DFT results

With r²SCAN+U+rVV10, we obtain for Sr2MnO3Br (P4/nmm, #129) a reflectance (λ = 450 nm) of 10 %, a reflectance (λ = 550 nm) of 10 %, a reflectance (λ = 633 nm) of 11 % and a reflectance (λ = 650 nm) of 11 %. Calculations on Pd2NiGa (Fm-3m, #225) with r²SCAN yield a density of electronic states at ε_F of 0.61 per eV per atom.